DFT results

| crystal | symmetry | case | functional | remark | result |
|---|---|---|---|---|---|
| FeMgF4 | Cmmm | -2.25% axial strain in the [001] direction | PBE+U | - | volume 12 Å³ per atom |
| Ga3AlO6 | R3 | - | r²SCAN+D4 | - | mean electron mass 0.30 electron masses |
| R8 germanium | - | - | DFT (r2SCAN) | - | density of states within about 0.2 eV of the Fermi level 0.097 states/eV per atom |
| scandium orthotantalate | P-4m2 | - | DFT-PBE | doubtful | mean electron mass 0.69 electron masses |